Simulation summary

Calculations on a (11-21)-oriented ZnMgLa surface [P-62m, hexagonal] (outermost layer a half layer of MgZn, subsurface La) with DFT-r2SCAN yield a WF of 3.32 eV.